Crystal; Space group; System; Functional; Remark; Result
bare Si(100) p(2×2) surface with tilted dimers; -; "C atom (bonded to H and 2 C, and to Si of the surface; one of 2 alike) of intact adsorbed aniline, adsorbate coverage of 0.85 per nm²"; r²SCAN+rVV10; -; "bond length C-H 1.09 Å; bond length C-C 1.50 Å; bond length C-Si (to the surface) 2.00 Å; height above the adsorbate-free surface's top heavy atom 1.7 Å"
hydroxyl-terminated α-Al₂O₃(0001), 15.3 bridging OH per nm²; -; reaction O-H* + CoCp2 → O-Co(C5H5)* + CpH (first ligand exchange), lateral cell area of 1.37 nm²; r²SCAN+rVV10; its electronic state is in doubt; length of the new Co-O bond in the product 1.88 Å
the gas-phase reaction Al(iPr-amd)Cl2 → AlHCl2 + CH3CH(CH3)NC(CH3)NC(CH3)CH3; -; iPr-amd: N,N'-diisopropylacetamidinate; RPBE//PBE0-D3(BJ); "the same calculation in ωB97M-V missed its lab check on main-group barriers; the saddle lies below the separated products; a bond opens before this saddle, over an unknown barrier"; activation enthalpy at 298 K (one step) 173.8 kJ/mol
CoSi₂; Fm3̄m; 1/2[110](001) slip, d = 1.33 Å between the atomic planes on either side of the cut; LDA on r²SCAN geometries; not checked against measurements; unstable stacking fault energy (relaxed only along the normal) 3192 mJ/m²
Ge-H oxidation of GeH(GeH₃)₂-H (Ge cluster model) by HOCl(aq); -; +3 explicit H2O, 1 M etchant, 1-step oxidation; PBE0-D3(BJ)/SMD//B3LYP-D4; "this method missed its lab check; B3LYP-D4 and ωB97M-V disagree, so the saddle may be misplaced; ωB97M-V's barriers for Ge and SiGe are far above those from measured etch rates"; "Gibbs energy barrier at 25 °C (largest rise from the reactants or any minimum reached first) 93.3 kJ/mol; log10 of the Eyring rate per bond in s⁻¹ (25 °C, 1 mol/L of etchant) -3.6"
aqueous cleavage of the Si-O bond of SiF2-O in the ring SiF2O(SiH2O)3 (a cluster model of SiO2) by acid hydrolysis with H3O⁺; -; 3 additional explicit water molecules, 1 M etchant, associative mechanism; PBE0-D3(BJ)/SMD//B3LYP-D4; "this method missed its lab check; in ωB97M-V/SMD it lies below a neighboring minimum, so is no barrier from that side; probably too high, as the hydronium must stay beside the bond"; Gibbs energy of the fourth transition state relative to the separated reactants (Si-O breaks, 25 °C) 77.9 kJ/mol
gas-phase reaction Ti(C5Me5)(OMe)3 + H2O → Ti(C5Me5)(OH)(OMe)2 + MeOH; -; -; r²SCAN-D4//PBE0-D3(BJ); not checked against measurements; reaction enthalpy at 298 K 10.7 kJ/mol
Sb-doped ZnO (P63mc, 6.25% of Zn sites substituted, 2.6×10²¹ cm⁻³); -; periodic array of neutral dopants, at the undoped r2SCAN lattice, site symmetry 1, no spin-orbit coupling; HSE06 on r²SCAN geometries; "not checked against measurements; another form is close in energy, and other methods may prefer it; its carriers are neither clearly free nor bound"; "band velocity relative to the undoped band's (corrected for the array's band folding, conduction band, at the level that one electron per dopant would reach) 0.81; spectral weight kept by the unfolded band (conduction band, at the level that one electron per dopant would reach) 68 %; share of the band on Sb (conduction band, at the level that one electron per dopant would reach) 12 %; share of the band on the replaced atom before doping (conduction band, at the level that one electron per dopant would reach) 2.7 %"
fragmentation of gaseous WCl₂Br⁺ to WCl₂⁺ and a neutral Br atom; -; -; ωB97M-V//ωB97X-D3(BJ); "not checked against measurements; a ground state's spin is unsure"; dissociation energy at 0 K 3.56 eV
wurtzite AlN with a La cation site fraction of 25% and every dopant column along c fully occupied; -; monodomain state, Al₃₆La₁₂N₄₈ cell at its equilibrium lattice parameters; DFT (LDA); not checked against measurements; "piezoelectric constant e33 0.96 C/m²; piezoelectric constant e31 -0.45 C/m²; piezoelectric constant e15 -0.57 C/m²; piezoelectric constant e31,f of a clamped film -0.70 C/m²"
a-InGaZnO (In:Ga:Zn = 4:2:3); -; hydroxyl's O at an O vacancy holding two H (charge +2); r²SCAN ΔSCF; a learned potential made the glass; scatter (1σ) of the core-level O 1s binding-energy shift (over 6 sites) 0.33 eV
zinc-blende InP; F-43m; N on P's site next to a vacancy of In, in its lowest form at each charge; hybrid DFT (HSE06); -; "lowest principal value of the elastic dipole (positive if it expands the crystal) (charge -2, Fermi level at the valence band top) -16.1 eV; middle principal value of the elastic dipole (positive if it expands the crystal) (charge -2, Fermi level at the valence band top) -13.0 eV; highest principal value of the elastic dipole (positive if it expands the crystal) (charge -2, Fermi level at the valence band top) -6.7 eV"